First-principles data

According to r²SCAN+rVV10, the band of the torsion of CH3 bonded to N (mixed with the motion of the slab's own bonds; 3 modes per cell) at the reacting site after the step HfCp(NMe2)3 → Hf(C5H5)(NMe2)2* + NMe2* on clean p(2×2)-reconstructed Si(100) surface with asymmetric dimers (1.2 nm² supercell) (remark: the product may have lower forms; less sure, as it couples to atoms that were held) has a share of the named motion in the band of 39 %.

At the r2SCAN meta-GGA level, a Zn atom (bonded to 5 O; to 4 O without the defect; 3.15 Å from the defect) at an O vacancy (charge +2; the missing O was bonded to 1 In and 3 Zn; nearest metals Zn at 2.0 Å, Zn at 2.1 Å, Zn at 2.5 Å, In at 2.8 Å and In at 2.9 Å) in amorphous In-Zn oxide (In:Zn = 1:2) (remark: not checked against measurements; a learned potential made the glass; includes a lasting rearrangement of the glass; without the cell's charged background, about 0.2 eV higher per unit of positive charge; with the core hole its sign may differ) shows an initial-state Zn 1s binding-energy shift (relative to its element's mean in the defect-free film) of -0.21 eV and an initial-state Zn 1s binding-energy shift (relative to the same atom without the defect) of -0.28 eV.

According to r²SCAN with semicore states, the 36 Ga atoms in a-GaZnO (Ga:Zn = 1:1) (quenched sample no. 8, free of defects) (remark: such values missed their lab check; a learned potential made the glass) has a mean size of the quadrupole coupling C_Q of ⁷¹Ga (over all) of 15.2 MHz, a mean size of the quadrupole coupling C_Q of ⁷¹Ga (over the 28 bonded to 4 O) of 15.1 MHz and a mean size of the quadrupole coupling C_Q of ⁷¹Ga (over the 8 bonded to 5 O) of 15.4 MHz.

At the r²SCAN with semicore states level, an O atom (bonded to 2 Ga and 1 Zn at 1.86 to 1.89 Å) in a-GaZnO (Ga:Zn = 5:1) (quenched sample no. 5, free of defects) (remark: such values missed their lab check; a learned potential made the glass) shows a quadrupole coupling C_Q of ¹⁷O of 5.21 MHz.

At the HSE06 (partly with r²SCAN force constants) + T-matrix level, a Na-on-Ga substitution in Ga1 P1 (q = -2) (remark: not checked against measurements; the defect's scattering is probably a little low; a charged defect's resonance can depend on the cell's size) shows a lowest resonant phonon-scattering frequency (sharp or broad, from the scattering phase shifts) of 2.2 THz.

At the RPBE//rev-vdW-DF2 level, H* on P-precovered, Al/Rh-terminated RhAl(110) (7.9 P/nm²) (1.01 nm² surface supercell) (remark: the same calculation in rev-vdW-DF2 missed its lab check on clean surfaces; the surface itself rearranges; the layer rearranges into a lower form than its reference; the search may have missed a lower arrangement of the layer) shows a formation energy (against H2(g)) of 0.08 eV and a change in adsorption energy from the clean surface (positive if weaker) of 0.45 eV.

At the HSE06 hybrid DFT level, Ge_Ga defect near the interface between amorphous Al2O3 and the amorphous InGa3Zn2O8 beneath it (z = 0.6 Å into a-InGa3Zn2O8 (z = 0 at interface 1), bonding neighbors: 4 O) (remark: one site in one model; this method missed its lab check) shows an isotropic Ge-73 hyperfine coupling of the atom with the most spin (charge state 0) of -684.8 MHz.

According to rev-vdW-DF2, the band of the rock of CH3 bonded to N (the 4th highest in wavenumber of 4 such; 5 modes per cell) at the reacting site after the step N-H* + Hf(NMe2)4 → N-Hf(NMe2)3* + HNMe2 on amorphous Si3N4 surface terminated with 4.3 NH2 and 4.3 NH groups per nm² (1.2 nm² supercell) (remark: such values missed their lab check in r2SCAN+rVV10; one small patch, and a learned potential made the glass; the product may have lower forms) has a harmonic wavenumber (intensity-weighted mean) of 1057 cm-1.

At the PBEsol on r²SCAN+rVV10 geometries level, rock-salt MgO with 1 Li for Mg and 1 F for O in 16 formula units (lowest arrangement found, stress-free, space group I4mm, pseudocubic axes a ≤ b ≤ c) (remark: not checked against measurements) shows a mean Born effective charge of O along a of -1.94 e, a mean Born effective charge of O along b of -1.93 e, a mean Born effective charge of O along c of -1.93 e, a mean Born effective charge of F along a of -1.26 e, a mean Born effective charge of F along b of -1.41 e and a mean Born effective charge of F along c of -1.41 e.

At the r²SCAN ΔSCF level, an O atom (neighbours Ga at 1.90 Å (which has 4 O), Ga at 1.93 Å (4 O), Ga at 2.21 Å (5 O), In at 2.22 Å (6 O)) in non-crystalline In–Ga–Zn oxide with [In]:[Ga]:[Zn] = 3:2:1 (quenched sample no. 4, free of defects) (remark: not checked against measurements; a learned potential made the glass) shows a core-level O 1s binding-energy shift (relative to its element's mean in the defect-free film) of 0.66 eV.

According to G0W0@ωB97X-D3(BJ)//ωB97X-D3(BJ), gaseous SnCl4(NHMe2) (name: tetrachloro(dimethylamine)tin) (remark: not checked against measurements) has a binding energy of occupied level 20 (counted from the highest, with levels of like energy grouped) of 30.1 eV.

At the TASK level, interstitial-type F defect near the boundary of non-crystalline HfO2 on non-crystalline In3GaZn2O8 (host a-HfO2, depth from interface 2: 0.6 Å, bonded neighbors: 1 Hf at q = +1, 2 Hf at q = -1) (remark: one site in one model; includes a wider rearrangement of the stack; involves a charge at which the stack's own anions bond to each other; not converged with the cell's size; the same calculation in HSE06 missed its lab check) shows an effective correlation energy U (charge 0) of -0.14 eV.